Calculated properties

gaseous Mo(CO)2(PF3), name: dicarbonyl(trifluorophosphine)molybdenum / ωB97M-V//ωB97X-D3(BJ) / Mo 5s weight in the excess-electron MO of the relaxed anion: 46 % / Mo 4d weight in the excess-electron MO of the relaxed anion: 13 % / C 2p weight in the excess-electron MO of the relaxed anion: 10 % / P 3s weight in the excess-electron MO of the relaxed anion: 6 % / contribution from outside the free atoms' occupied shells to the extra electron's orbital in the optimised anion: 18 % / excess-electron orbital RMS radius (optimised anion): 2.2 Å
gaseous MoF(NH2), name: amidofluoromolybdenum / ωB97M-V//ωB97X-D3(BJ) (remark: a ground state's spin is unsure) / Mo 5s weight in the excess-electron MO of the relaxed anion: 70 % / Mo 4d weight in the excess-electron MO of the relaxed anion: 26 % / excess-electron orbital RMS radius (optimised anion): 2.4 Å
gaseous Mo(NMe2), name: (dimethylamido)molybdenum / ωB97M-V//ωB97X-D3(BJ) / Mo 5s weight in the excess-electron MO of the relaxed anion: 85 % / Mo 4d weight in the excess-electron MO of the relaxed anion: 4 % / contribution from outside the free atoms' occupied shells to the extra electron's orbital in the optimised anion: 10 % / excess-electron orbital RMS radius (optimised anion): 2.8 Å
gaseous Mo(NtBu)Br, name: bromo(tert-butylimido)molybdenum / ωB97M-V//ωB97X-D3(BJ) / Mo 5s weight in the excess-electron MO of the relaxed anion: 58 % / Mo 4d weight in the excess-electron MO of the relaxed anion: 37 % / excess-electron orbital RMS radius (optimised anion): 2.1 Å
gaseous MoCl, name: molybdenum monochloride / ωB97M-V//ωB97X-D3(BJ) (remark: a ground state's spin is unsure) / Mo 5s weight in the excess-electron MO of the relaxed anion: 45 % / Mo 4d weight in the excess-electron MO of the relaxed anion: 22 % / Cl 3p weight in the excess-electron MO of the relaxed anion: 10 % / contribution from outside the free atoms' occupied shells to the extra electron's orbital in the optimised anion: 20 % / excess-electron orbital RMS radius (optimised anion): 2.3 Å
gaseous Mo(CO)2(NH3), name: amminedicarbonylmolybdenum / ωB97M-V//ωB97X-D3(BJ) / Mo 5s weight in the excess-electron MO of the relaxed anion: 49 % / C 2s weight in the excess-electron MO of the relaxed anion: 6 % / contribution from outside the free atoms' occupied shells to the extra electron's orbital in the optimised anion: 35 % / excess-electron orbital RMS radius (optimised anion): 3.1 Å
gaseous Mo(CO)3(PH3), name: tricarbonyl(phosphine)molybdenum / ωB97M-V//ωB97X-D3(BJ) / Mo 5s weight in the excess-electron MO of the relaxed anion: 21 % / Mo 4d weight in the excess-electron MO of the relaxed anion: 20 % / C 2p weight in the excess-electron MO of the relaxed anion: 19 % / P 3p weight in the excess-electron MO of the relaxed anion: 7 % / O 2p weight in the excess-electron MO of the relaxed anion: 6 % / C 2s weight in the excess-electron MO of the relaxed anion: 6 %